When tetragonal (P42/nmc) Hf0.5Zr0.5O2 with B on 6.25% of the cation sites and compensating vacancies on 1.56% of the O sites (stress-free, one quasi-random Hf15Zr15B2O63 cell) is calculated with HSE06 on r2SCAN+rVV10 geometries (remark: the same calculation in r2SCAN+rVV10 missed its lab check; the tetragonal cell is distorted, and is tetragonal only on average), the energy relative to the polar Pca21 phase is -8.7 meV per formula unit. When tetragonal (P42/nmc) Hf0.5Zr0.5O2 with S on 3.12% of the anion sites (relaxed lattice parameters and positions (zero stress), one Hf₁₆Zr₁₆O₆₂S₂ SQS, no configurational averaging) is calculated with r²SCAN (remark: the same calculation in r2SCAN+rVV10 missed its lab check; the tetragonal cell is distorted, and is tetragonal only on average), the energy relative to the polar Pca21 phase is 46.3 meV per formula unit. When monoclinic Hf₀.₅Zr₀.₅O₂ of space group P21/c doped with La (3.12% of cation sites) and Ga (3.12% of cation sites), compensated by vacancies on 1.56% of O sites (relaxed lattice parameters and positions (zero stress), one Hf₁₅Zr₁₅LaGaO₆₃ SQS, no configurational averaging) is calculated with PBEsol (remark: not checked against measurements), the energy relative to the polar Pca21 phase is -36.1 meV per formula unit. When antipolar orthorhombic Pbca HfO₂ with a tin cation fraction of 12.5% (relaxed lattice parameters and positions (zero stress), one Hf₂₈Sn₄O₆₄ SQS, no configurational averaging) is calculated with PBEsol (remark: not checked against measurements), the energy relative to the polar Pca21 phase is -13.8 meV per formula unit. We ran r2SCAN+rVV10 on tetragonal P42/nmc ZrO₂ with Ta substituting 12.5% of the cation sites and N substituting 6.25% of the anion sites (relaxed lattice parameters and positions (zero stress), one Zr₂₈Ta₄O₆₀N₄ SQS, no configurational averaging) (remark: this method missed its lab check) and found that its energy relative to the polar Pca21 phase is 33.2 meV per formula unit. We ran LDA on Si-doped t-HfO₂ (P42/nmc) with 6.25% cation substitution and 1.56% of O sites vacant, the vacancies left uncompensated (relaxed lattice parameters and positions (zero stress), one Hf₃₀Si₂O₆₃ SQS, no configurational averaging) (remark: the same calculation in r2SCAN+rVV10 missed its lab check; the tetragonal cell is distorted, and is tetragonal only on average) and found that its energy relative to the polar Pca21 phase is -1.0 meV per formula unit. We ran r²SCAN on tetragonal (P42/nmc) HfO₂ co-doped with 3.12 at.% Lu and 3.12 at.% Nb (cation basis) (relaxed lattice parameters and positions (zero stress), one Hf₃₀LuNbO₆₄ SQS, no configurational averaging) (remark: the same calculation in r2SCAN+rVV10 missed its lab check) and found that its energy relative to the polar Pca21 phase is 72.2 meV per formula unit. When Al/Nb co-doped orthorhombic Pbcn Hf₀.₅Zr₀.₅O₂ with 12.5% Al and 12.5% Nb on the cation sites (relaxed lattice parameters and positions (zero stress), one Hf₁₂Zr₁₂Al₄Nb₄O₆₄ SQS, no configurational averaging) is calculated with r²SCAN (remark: not checked against measurements), the energy relative to the polar Pca21 phase is -12.8 meV per formula unit. We ran LDA on monoclinic (P21/c) HfO2 with Al on 12.5% of the cation sites and compensating vacancies on 3.12% of the O sites, with the dopants clustered on neighbouring sites (fully relaxed Hf₂₈Al₄O₆₂ supercell) (remark: not checked against measurements) and found that its energy relative to the polar Pca21 phase is -41.1 meV per formula unit. We ran HSE06 on r2SCAN+rVV10 geometries on monoclinic (P21/c) Hf0.5Zr0.5O2 with Mn on 9.38% of the cation sites and compensating vacancies on 4.69% of the O sites (stress-free, one quasi-random Zr15Hf14Mn3O61 cell) (remark: not checked against measurements) and found that its energy relative to the polar Pca21 phase is -56.6 meV per formula unit. When antipolar orthorhombic (Pbca) HfO2 with Si on 6.25% of the cation sites, with the dopants filling adjacent cation planes in turn, normal to the polar phase's c axis (fully relaxed Hf₃₀Si₂O₆₄ supercell) is calculated with r²SCAN (remark: not checked against measurements), the energy relative to the polar Pca21 phase is 17.5 meV per formula unit. When the antipolar Pbca phase of HfO₂ with 3.12% cation-site Ta and 1.56% anion-site N substitution (relaxed lattice parameters and positions (zero stress), one Hf₃₁TaO₆₃N SQS, no configurational averaging) is calculated with r²SCAN (remark: not checked against measurements), the energy relative to the polar Pca21 phase is -14.7 meV per formula unit. When Yb-doped, O-deficient tetragonal ZrO₂ (P42/nmc) with Yb on 12.5% of cation sites and compensating vacancies on 3.12% of O sites (relaxed lattice parameters and positions (zero stress), one Zr₂₈Yb₄O₆₂ SQS, no configurational averaging) is calculated with r²SCAN (remark: the same calculation in r2SCAN+rVV10 missed its lab check), the energy relative to the polar Pca21 phase is -29.7 meV per formula unit. We ran r2SCAN+rVV10 on antipolar orthorhombic (Pbca) Hf₀.₅Zr₀.₅O₂ doped with 6.25 cat.% Cd, charge-compensated by oxygen vacancies on 3.12% of the O sites (relaxed lattice parameters and positions (zero stress), one Hf₁₅Zr₁₅Cd₂O₆₂ SQS, no configurational averaging) (remark: not checked against measurements) and found that its energy relative to the polar Pca21 phase is -19.8 meV per formula unit. We ran r²SCAN on Pbcn-HfO₂ containing 3.12 at.% Sc (cation basis) and 1.56 at.% F (anion basis) (relaxed lattice parameters and positions (zero stress), one Hf₃₁ScO₆₃F SQS, no configurational averaging) (remark: not checked against measurements) and found that its energy relative to the polar Pca21 phase is 25.0 meV per formula unit. We ran r2SCAN+rVV10 on antipolar orthorhombic (Pbca) Hf₀.₅Zr₀.₅O₂ doped with 3.12 cat.% Cd, charge-compensated by oxygen vacancies on 1.56% of the O sites (relaxed lattice parameters and positions (zero stress), one Zr₁₆Hf₁₅CdO₆₃ SQS, no configurational averaging) (remark: not checked against measurements) and found that its energy relative to the polar Pca21 phase is -14.8 meV per formula unit. We ran PBEsol on antipolar orthorhombic (Pbca) Hf₀.₅Zr₀.₅O₂ doped with 12.5 cat.% Sc, charge-compensated by oxygen vacancies on 3.12% of the O sites (relaxed lattice parameters and positions (zero stress), one Hf₁₄Zr₁₄Sc₄O₆₂ SQS, no configurational averaging) (remark: not checked against measurements) and found that its energy relative to the polar Pca21 phase is -3.3 meV per formula unit. When the antipolar Pbca phase of HfO₂ with 3.12% cation-site Nb and 1.56% anion-site N substitution (relaxed lattice parameters and positions (zero stress), one Hf₃₁NbO₆₃N SQS, no configurational averaging) is calculated with PBEsol (remark: not checked against measurements), the energy relative to the polar Pca21 phase is -14.5 meV per formula unit. We ran PBEsol on tetragonal (P42/nmc) Hf0.5Zr0.5O2 with Si on 3.12% of the cation sites and uncompensated vacancies on 1.56% of the O sites (stress-free, one quasi-random Zr16Hf15SiO63 cell) (remark: the same calculation in r2SCAN+rVV10 missed its lab check) and found that its energy relative to the polar Pca21 phase is 15.2 meV per formula unit. When germanium-doped tetragonal-phase Hf₀.₅Zr₀.₅O₂ (P42/nmc), doping level 6.25% of cation sites (relaxed lattice parameters and positions (zero stress), one Hf₁₅Zr₁₅Ge₂O₆₄ SQS, no configurational averaging) is calculated with PBEsol (remark: the same calculation in r2SCAN+rVV10 missed its lab check), the energy relative to the polar Pca21 phase is 5.3 meV per formula unit. When O-deficient, Sb-doped monoclinic Hf₀.₅Zr₀.₅O₂ (P21/c), 18.8% of cation sites holding Sb and 4.69% of O sites empty for charge neutrality (relaxed lattice parameters and positions (zero stress), one Hf₁₃Zr₁₃Sb₆O₆₁ SQS, no configurational averaging) is calculated with HSE06 on r2SCAN+rVV10 geometries (remark: not checked against measurements), the energy relative to the polar Pca21 phase is -23.3 meV per formula unit. We ran LDA on antipolar orthorhombic (Pbca) ZrO2 with Ce on 12.5% of the cation sites, with the dopants filling adjacent cation planes in turn, normal to the polar phase's c axis (fully relaxed Zr₂₈Ce₄O₆₄ supercell) (remark: not checked against measurements) and found that its energy relative to the polar Pca21 phase is -9.1 meV per formula unit. We ran r²SCAN on nonpolar orthorhombic Pbcn HfO₂ co-doped with 12.5 cat.% Y and 6.25 cat.% Ge and charge-compensated by vacancies on 3.12% of the oxygen sites (relaxed lattice parameters and positions (zero stress), one Hf₂₆Y₄Ge₂O₆₂ SQS, no configurational averaging) (remark: not checked against measurements) and found that its energy relative to the polar Pca21 phase is 76.4 meV per formula unit. We ran r2SCAN+rVV10 on antipolar HfO₂ (orthorhombic, Pbca, No. 61) with cation-site occupancies of 3.12% Al and 3.12% Sc and a compensating O-site vacancy fraction of 1.56% (relaxed lattice parameters and positions (zero stress), one Hf₃₀AlScO₆₃ SQS, no configurational averaging) (remark: not checked against measurements) and found that its energy relative to the polar Pca21 phase is -15.8 meV per formula unit. When tetragonal (P42/nmc) ZrO₂ co-doped with 6.25 at.% Gd and 6.25 at.% Ta (cation basis) (relaxed lattice parameters and positions (zero stress), one Zr₂₈Gd₂Ta₂O₆₄ SQS, no configurational averaging) is calculated with r²SCAN (remark: the same calculation in r2SCAN+rVV10 missed its lab check), the energy relative to the polar Pca21 phase is 16.4 meV per formula unit. When In-doped, O-deficient tetragonal HfO₂ (P42/nmc) with In on 12.5% of cation sites and compensating vacancies on 3.12% of O sites (relaxed lattice parameters and positions (zero stress), one Hf₂₈In₄O₆₂ SQS, no configurational averaging) is calculated with PBEsol (remark: the same calculation in r2SCAN+rVV10 missed its lab check; the tetragonal cell is distorted, and is tetragonal only on average), the energy relative to the polar Pca21 phase is 9.5 meV per formula unit. When Sn-doped t-ZrO₂ (P42/nmc) with 6.25% cation substitution and 1.56% of O sites vacant, the vacancies left uncompensated (relaxed lattice parameters and positions (zero stress), one Zr₃₀Sn₂O₆₃ SQS, no configurational averaging) is calculated with PBEsol (remark: the same calculation in r2SCAN+rVV10 missed its lab check), the energy relative to the polar Pca21 phase is 14.7 meV per formula unit. When non-ferroelectric orthorhombic HfO₂ with Pbcn symmetry (at its own relaxed lattice constants) is calculated with r²SCAN (remark: not checked against measurements), the energy relative to the polar Pca21 phase is 20.4 meV per formula unit. We ran PBEsol on non-polar orthorhombic (Pbcn) HfO2 with Mo on 12.5% of the cation sites and compensating vacancies on 6.25% of the cation sites (stress-free, one quasi-random Hf26Mo4O64 cell) (remark: not checked against measurements) and found that its energy relative to the polar Pca21 phase is 8.9 meV per formula unit. When Pbcn-HfO₂ containing 3.12 at.% La (cation basis) and 1.56 at.% F (anion basis) (relaxed lattice parameters and positions (zero stress), one Hf₃₁LaO₆₃F SQS, no configurational averaging) is calculated with HSE06 on r2SCAN+rVV10 geometries (remark: not checked against measurements), the energy relative to the polar Pca21 phase is -6.8 meV per formula unit. When monoclinic HfO₂ in P21/c symmetry with an Zr fraction of 50% on the cation sites, dopants occupying neighbouring cation planes in turn, the planes normal to c of the polar phase (fully relaxed Hf₁₆Zr₁₆O₆₄ supercell) is calculated with r2SCAN+rVV10 (remark: not checked against measurements), the energy relative to the polar Pca21 phase is -39.1 meV per formula unit. When tetragonal (P42/nmc) HfO₂ co-doped with 12.5 at.% Sc and 12.5 at.% Nb (cation basis) (relaxed lattice parameters and positions (zero stress), one Hf₂₄Sc₄Nb₄O₆₄ SQS, no configurational averaging) is calculated with r²SCAN (remark: the same calculation in r2SCAN+rVV10 missed its lab check), the energy relative to the polar Pca21 phase is 55.5 meV per formula unit.